DFT results

DD-PBE0 on HSE06 geometries predicts that Re on Si's site in 4H-SiC (P63mc) (4H polytype, charge +2, spin 1/2, on the quasi-cubic site of Si, about C1 symmetry, nucleus: Si with 4 C at 1.86 to 1.92 Å, 3.15 Å from the atom with the most spin, mean of 2 alike) (remark: the isotropic part lacks core polarization) has an A_iso(²⁹Si) of -25.2 MHz and a b(²⁹Si) (A∥ = a + 2b) of -2.76 MHz.
HSE06 hybrid DFT gives a Tc-for-Si substitution in low quartz (SiO2) (charge +1, spin 1, about C2 symmetry, nucleus: Si with 4 O at 1.59 to 1.67 Å, 3.21 Å from the atom with the most spin, mean of 2 alike) (remark: the isotropic part lacks core polarization) an A_iso(²⁹Si) of -7.45 MHz and a b(²⁹Si) (A∥ = a + 2b) of -1.05 MHz.
PBEsol on HSE06 geometries predicts that a Mg-for-Si substitution next to a Hf-for-Si substitution in beta-Si3N4 (charge -1, spin 1/2, about Cs symmetry, nucleus: Si with 4 N at 1.69 to 1.72 Å, 1.69 Å from the atom with the most spin) (remark: the isotropic part lacks core polarization) has an A_iso(²⁹Si) of 20.1 MHz and a b(²⁹Si) (A∥ = a + 2b) of 0.59 MHz.
HSE06 hybrid DFT predicts that an Ag-for-Si substitution in zinc blende Si0.5Ge0.5 (an ordered alloy, charge -1, spin 1, about C3v symmetry, nucleus: Si with 4 Ge at 2.37 to 2.41 Å, 3.9 Å from the atom with the most spin, mean of 3 alike) (remark: the ground state is unsure; the isotropic part lacks core polarization) has an A_iso(²⁹Si) of -5.04 MHz and a b(²⁹Si) (A∥ = a + 2b) of -1.06 MHz.
HSE06 hybrid DFT gives a substitutional Pt atom next to a substitutional Ga atom in diamond cubic Si (charge 0, spin 1/2, about Cs symmetry, nucleus: Si with 1 Pt at 2.33 Å and 3 Si at 2.35 to 2.39 Å, 2.33 Å from the atom with the most spin, mean of 2 alike) (remark: the isotropic part lacks core polarization) an A_iso(²⁹Si) of -19.2 MHz and a b(²⁹Si) (A∥ = a + 2b) of -6.43 MHz.
HSE06 hybrid DFT predicts that a vanadium-for-Si substitution in sinoite (Si2N2O) (charge -1, spin 1, about C1 symmetry, nucleus: Si with 1 O at 1.63 Å and 3 N at 1.68 to 1.74 Å, 3.06 Å from the atom with the most spin) (remark: the isotropic part lacks core polarization) has an A_iso(²⁹Si) of -13.9 MHz and a b(²⁹Si) (A∥ = a + 2b) of -0.98 MHz.